Simulation summary

r2SCAN+D3(BJ) run on wurtzite CuCl (P6₃mc) finished: harmonic mean of the directional hole effective masses = 1.164 m₀ [observed: CuCl (F-43m): hole mass 1.8 m_e (single crystal)]
GW (G0W0 from PBE) run on cubic perovskite BaTiO₃, -3% biaxial strain in the (111) plane, other dimensions held finished: theoretical band gap = 3.11 eV [observed: unstrained BaTiO3 (Pm-3m): band gap 3.41 eV (thermal gap from high-temperature equilibrium conductivity (above 600 C), conductivity minimum vs PO2)]